Simulation summary

Formula & Method & Remark & Result \\
\hline
one CO2 molecule on free-standing pristine hexagonal bilayer SiO2 & HSE06-D3(BJ) on r²SCAN+rVV10 geometries & r2SCAN+rVV10 missed its lab check on the few such cases measured; partly strain, at r2SCAN+rVV10's lattice constant & transition-state energy E_TS for crossing the membrane, relative to the free gas 0.81 eV; diffusion barrier through the sheet, starting from the physisorption site 0.98 eV; E(highest point of passage) − E(well inside the opening) 0.57 eV \\
single H2S molecule on a suspended graphene membrane with a nanopore left by one missing six-membered ring and 6 nitrogen atoms replacing the rim carbons & rev-vdW-DF2 on r²SCAN+rVV10 geometries & r2SCAN+rVV10 missed its lab check on the few such cases measured; one such state, which may not be the lowest & energy relative to the free gas (dissociated and chemisorbed) -0.65 eV \\